Computed values

EtOH adsorbed on amorphous Al2O3 with 7.2 OH per nm², adsorbed as the whole molecule, 0.90 per square nanometre by RPA@PBEsol//r²SCAN+rVV10 (remark: not checked against measurements; one small patch, and a learned potential made the glass; the surface is metastable, as it has a lower form) → ΔE_ads (negative means binding) -0.97 eV
Hf(MeCp)2Me(OMe) adsorbed on Si0.5Ge0.5(100)-(2×1), with one H on each dimer atom, adsorbed as the whole molecule, 0.41 per square nanometre by HSE06-D3//r²SCAN+rVV10 (remark: not checked against measurements; one random arrangement of the alloy) → ΔE_ads (negative means binding) -0.82 eV
C6H6 adsorbed on Si-terminated hexagonal MoSi2(10-11) by RPBE//rev-vdW-DF2 (remark: the same calculation in rev-vdW-DF2 missed its lab check) → binding energy to the surface (negative if bound) 0.24 eV, formation energy referenced to gas-phase CH4 and H2 7.23 eV
SiCl2F2 adsorbate on NiSi2(111), Si-terminated by RPBE//rev-vdW-DF2 (remark: the same calculation in rev-vdW-DF2 missed its lab check) → binding energy to the surface (negative if bound) 0.17 eV, formation energy w.r.t. HF(g) + SiH4(g) + HCl(g) + H2(g) -3.51 eV
WOCl4 on clean Si(100)-p(2×2) with buckled dimers, adsorbed as the whole molecule, 0.85 per square nanometre by rev-vdW-DF2//r²SCAN+rVV10 (remark: the same calculation in r2SCAN+rVV10 missed its lab check; its spin isn't that in which it was relaxed; not fully relaxed; at best metastable, as a reacted form is lower in r2SCAN+rVV10) → ΔE_ads (negative means binding) -1.97 eV
AlCl3 adsorbed on hydroxylated monoclinic ZrO2(-111), with 4.5 bridging OH per nm², coverage 0.75 per nm², intact by RPBE-D3//r²SCAN+rVV10 (remark: not checked against measurements; counts from the monomer, though the vapour can be largely dimers; a bond of the surface opens) → ΔE_ads (negative means binding) -3.01 eV
NH3 adsorbate on the Ni/Si-terminated NiSi(111) facet by rev-vdW-DF2 (remark: this method missed its lab check) → binding energy to the surface (negative if bound) -1.17 eV
H2 on the Ru(0001) surface covered by one monolayer of H occupying fcc threefold hollows, adsorbed as the whole molecule, 0.99 per square nanometre by r²SCAN+rVV10 (remark: not checked against measurements) → ΔE_ads (negative means binding) -0.04 eV
SiMe3(NMe2) adsorbed on bare β-Si3N4(0001), coverage 0.67 per nm², intact by rev-vdW-DF2//r²SCAN+rVV10 (remark: not checked against measurements; the surface is metastable, as it has a lower form; at best metastable, as a reacted form is lower in r2SCAN+rVV10) → ΔE_ads (negative means binding) -2.22 eV
ZrCp(NMe2)3 adsorbed on bare Pt(111), adsorbed as the whole molecule, 0.94 per square nanometre by r²SCAN+rVV10 (remark: this method missed its lab check) → ΔE_ads (negative means binding) -3.63 eV
GaMe3 adsorbed on fluorinated bixbyite In2O3(111), with 3.4 bridging F per nm², coverage 0.56 per nm², intact by HSE06-D3//r²SCAN+rVV10 (remark: not checked against measurements; at best metastable, as a reacted form is lower in r2SCAN+rVV10) → ΔE_ads (negative means binding) -1.40 eV
AlBr2Cl adsorbed on Al-terminated Al3Ti(110) by r²SCAN+rVV10//rev-vdW-DF2 (remark: the same calculation in rev-vdW-DF2 missed its lab check) → binding energy to the surface (negative if bound) -2.23 eV, formation energy taking Al(s), HBr(g), HCl(g) and H2(g) as the reference states -5.35 eV
MoCp(CO)2(NO) adsorbed on Mo(110) precovered with 4.6 H per nm², periodic surface cell of 1.75 square nanometres by r²SCAN+rVV10//rev-vdW-DF2 (remark: the same calculation in rev-vdW-DF2 missed its lab check on clean surfaces) → binding energy to the surface (negative if bound) -6.73 eV
ClF3 on trimethylsilylated α-cristobalite SiO2(101) (2.4 OSiMe3 and 2.4 OH per nm²), adsorbed as the whole molecule, 0.61 per square nanometre by rev-vdW-DF2//r²SCAN+rVV10 (remark: not checked against measurements; distant slab atoms move, so it may depend on the cell's size; one of several forms of this termination; at best metastable, as a reacted form is lower in r2SCAN+rVV10) → ΔE_ads (negative means binding) -0.66 eV
TaCl5 on θ-TaN(0001) capped by one full layer of NH standing in for the next N layer, adsorbed as the whole molecule, 1.12 per square nanometre by vdW-DF2 (remark: not checked against measurements; an idealized termination) → ΔE_ads (negative means binding) -0.80 eV
c-CH2CH2CH2CH2CH2CH2CH2CH2/Ir(211) by RPBE//rev-vdW-DF2 (remark: the same calculation in rev-vdW-DF2 missed its lab check) → binding energy to the surface (negative if bound) 0.32 eV, formation energy referenced to gas-phase CH4 and H2 7.12 eV
GeH4 adsorbed on the amorphous HfO2 surface carrying 6.7 OH per square nanometre, adsorbed as the whole molecule, 0.84 per square nanometre by r²SCAN+rVV10 (remark: not checked against measurements; one small patch, and a learned potential made the glass) → ΔE_ads (negative means binding) -0.41 eV
CO adsorbate on the Al/Ni-terminated NiAl(110) facet by RPBE//rev-vdW-DF2 (remark: the same calculation in rev-vdW-DF2 missed its lab check) → binding energy to the surface (negative if bound) -0.92 eV, formation energy relative to CH4(g), H2O(g) and H2(g) 1.79 eV
NH3 adsorbed on GaN(0001) with OH on 3/4 of the top Ga atoms and H2O on the remaining 1/4, adsorbed as the whole molecule, 0.95 per square nanometre by RPA@PBEsol//r²SCAN+rVV10 (remark: not checked against measurements; the slab has an unscreened polarization field; the surface is metastable, as it has a lower form; at best metastable, as a reacted form is lower in r2SCAN+rVV10) → ΔE_ads (negative means binding) -0.42 eV
NH3 adsorption on diamond(100)-(2 × 1) with both dimer atoms each bearing one H, adsorbed as the whole molecule, 0.99 per square nanometre by rev-vdW-DF2//r²SCAN+rVV10 (remark: not checked against measurements) → ΔE_ads (negative means binding) -0.12 eV
CH3CH2CH3 adsorbed on Si-terminated MnP-type RhSi(011) (axes b < a < c) by r²SCAN+rVV10//rev-vdW-DF2 (remark: the same calculation in rev-vdW-DF2 missed its lab check) → binding energy to the surface (negative if bound) -0.41 eV, formation energy referenced to gas-phase CH4 and H2 1.10 eV
HfCp2Me2 adsorbed on 4H-SiC(0001), with one OH on each top Si atom, adsorbed as the whole molecule, 1.02 per square nanometre by ωB97M-V//r²SCAN+rVV10 (remark: not checked against measurements; an idealized termination) → ΔE_ads (negative means binding) -0.74 eV
AlMe3 adsorbed on hydroxylated rutile SnO2(110), with 4.7 terminal OH and 4.7 bridging OH per nm², adsorbed as the whole molecule, 0.78 per square nanometre by r²SCAN+rVV10 (remark: not checked against measurements; depends on the slab's thickness; counts from the monomer, though the vapour can be largely dimers; at best metastable, as a reacted form is lower in r2SCAN+rVV10) → ΔE_ads (negative means binding) -1.31 eV
Al(CH3CH(CH2)CH3)3 adsorbed on Al-terminated θ-CuAl2(001) by r²SCAN+rVV10//rev-vdW-DF2 (remark: the same calculation in rev-vdW-DF2 missed its lab check; some starts fell apart, so it may be short-lived) → binding energy to the surface (negative if bound) -1.38 eV, energy of formation from Al(s), CH4(g) and H2(g) 7.38 eV
Co(Me-amd)2 adsorbed on Al/Co-terminated CoAl(110), Me-amd: N,N'-dimethylacetamidinate by optB88-vdW//rev-vdW-DF2 (remark: the same calculation in rev-vdW-DF2 missed its lab check) → binding energy to the surface (negative if bound) -3.60 eV, formation energy taking Co(s), CH4(g), NH3(g) and H2(g) as the reference states 6.76 eV
CF2 adsorbed on Ge(100)-(2×1), with one Cl on each dimer atom, coverage 0.78 per nm², intact by HSE06-D3//r²SCAN+rVV10 (remark: not checked against measurements; distant slab atoms move, so it may depend on the cell's size; at best metastable, as a reacted form is lower in r2SCAN+rVV10; a bond of the surface opens) → ΔE_ads (negative means binding) -0.32 eV